## Ba2SiTe4 (space group P2_1/m)
DD-r2SCANH with spin-orbit coupling results
calculated band gap: 1.9 eV

## TiCu3Al2 (space group P6_3/mmc)
r²SCAN results
energy of formation: -0.3 eV per atom